Simulation summary

Crystal  Symmetry  System  Method  Distance of the lowest-energy site from the dislocation core centre [Å]
Au  Fm-3m, No. 225  substitutional Mn on the Au site at the 1/2⟨110⟩ 60° dislocation, b = 1/2⟨110⟩, line direction ⟨110⟩, slip plane (111), defect spacing of 8.7 Å along the line  DFT-PBEsol  5.5
W  Im-3m, No. 229  Co solute substituting for W at the edge dislocation with Burgers vector 1/2⟨111⟩, b = 1/2⟨111⟩, line direction ⟨112⟩, slip plane (110), defect spacing of 7.7 Å along the line  DFT-PBEsol  0.8
Ir  Fm-3m, No. 225  substitutional Al on the Ir site at the 1/2⟨110⟩ 60° dislocation, b = 1/2⟨110⟩, line direction ⟨110⟩, slip plane (111), defect spacing of 8.1 Å along the line  DFT-PBEsol  3.6